Simulation summary

[r²SCAN] Ba3CdTa2O9 (P-3m1), (01-12) surface: surface energy γ = 0.93 J/m^2
[r²SCAN] ScGaO3 (#185), (21-30) surface plane: surface energy γ = 1.29 J/m^2
[r²SCAN] MgCuSb (#62), (101) surface plane: surface energy γ = 0.63 J/m^2
[r²SCAN] BaIr2In5 (Immm), (011) surface: surface energy γ = 0.85 J/m^2
[PBEsol] TiS (#194), (10-12) surface plane: surface energy γ = 1.42 J/m^2
[r²SCAN] B2 ZrCo (#221), (221) surface plane: surface energy γ = 2.21 J/m^2
[r²SCAN] 14H-SiC (#156), (10-10) surface plane (remark: may be polar): surface energy γ = 3.76 J/m^2; vs experimental value: SiC (hexagonal, P63mc): mean surface energy 3 J/m²
[r²SCAN] Mn10Ge3Si3 (P-62m), (10-10) surface: surface energy γ = 1.63 J/m^2
[r2SCAN+rVV10] ZnAl2Si (#123), (212) surface plane: surface energy γ = 0.92 J/m^2
[PBEsol] Sc2AgSi2 (#127), (201) surface plane: surface energy γ = 1.41 J/m^2
[r²SCAN] Y3Ru2Ga9 (#71), (123) surface plane: surface energy γ = 1.33 J/m^2
[r²SCAN] Sc3TlB (#221), (310) surface plane: surface energy γ = 1.51 J/m^2
[r²SCAN] Ca3Zr2O7 (#63), (111) surface plane (remark: perhaps lowered by a distortion): surface energy γ = 1.15 J/m^2
[r²SCAN] ScHf3N (P3m1), (10-13) surface: surface energy γ = 1.84 J/m^2
[r²SCAN] FeNiAl5 (#63), (130) surface plane, non-spin-polarized: surface energy γ = 1.66 J/m^2
[r²SCAN] Ti2NbBi (#131), (001) surface plane: surface energy γ = 1.54 J/m^2
[r2SCAN+rVV10] SbTe2 (#164), (01-13) surface plane: surface energy γ = 0.26 J/m^2
[r2SCAN+U] Ba2NiUO6 (#225), (210) surface plane: surface energy γ = 1.01 J/m^2
[r²SCAN] orthorhombic ZnSnN2 (#33), (121) surface plane (remark: may be polar): surface energy γ = 1.71 J/m^2
[r²SCAN] stannite-type Cu2FeSnSe4, (112) surface plane (remark: may be polar): surface energy γ = 0.38 J/m^2
[r²SCAN] ZnGeAsP (I212121), (011) surface: surface energy γ = 0.83 J/m^2
[r2SCAN+rVV10] RbScF4 (#59), (021) surface plane: surface energy γ = 0.54 J/m^2
[r²SCAN] L12 Cu3Au (Pm-3m), (100) surface: surface energy γ = 1.54 J/m^2
[r2SCAN+rVV10] La2Ni2Te (#187), (20-23) surface plane, non-spin-polarized: surface energy γ = 1.00 J/m^2